At the PBEsol at r²SCAN's lattice level, a complex of a nitrogen interstitial defect and a nitrogen interstitial defect in monoclinic hafnium dioxide [P2_1/c, #14] (-1 charge state, C_i symmetry) shows a nitrogen–nitrogen bond distance in the defect centre of 1.165 Å.
According to RPBE at r²SCAN's lattice, a complex of a nitrogen atom occupying an oxygen lattice site and a nitrogen atom occupying an oxygen lattice site in alpha-aluminium oxide (q = +2, point group C1) has a nitrogen–nitrogen bond distance in the defect centre of 1.306 Å.